Calculated properties

crystal, system, method, remark, Hf–Cl distance of the forming or breaking bond in the activated complex [Å], Cl–W distance of the forming or breaking bond in the activated complex [Å]
bare tungsten(110), "reaction HfCl4 → HfCl3* + Cl* at a full inhibitor layer of pinacolborane (bound by HBpin → BC6H12O2* + ½ H2; 2.7 per nm²), less one molecule per cell,, surface cell area 1.48 nm²", r²SCAN+rVV10, "the inhibitors move aside, over an unknown barrier", 2.83, 2.88